DFT results

1. hafnium mononitride (HfN) [#225], Ir dissolved, rich limits set by the pure elements or spontaneous vacancies, ignoring other compounds: optB86b-vdW on r2SCAN geometries (remark: the same calculation in r2SCAN missed its lab check) Hf-rich equilibrium activation enthalpy of diffusion via V_Hf, with its most stable site as the zero of energy 5.92 eV, Q (V_N mechanism, equilibrium, Hf-rich, from the most stable site) 3.28 eV, Q (V_Hf mechanism, equilibrium, N-rich, from the most stable site) 2.73 eV, N-rich equilibrium activation enthalpy of diffusion via V_N, with its most stable site as the zero of energy 6.74 eV
2. HfC [Fm-3m], dissolved Ca, rich limits set by the pure elements or spontaneous vacancies, ignoring other compounds: r²SCAN (remark: this method missed its lab check; this route is in doubt) Hf-rich equilibrium activation enthalpy of diffusion via V_Hf, with its most stable site as the zero of energy 11.89 eV, Q (V_Hf mechanism, equilibrium, C-rich, from the most stable site) 10.45 eV